FePS (space group #14)
functional: HSE06
computed least direct gap: 1.17 eV

silver tantalum telluride (Ag3TaTe4) (space group #215)
functional: HSE06
computed least direct gap: 2.35 eV
density: 6.10 g/cm³
energy above competing phases: -67 meV/atom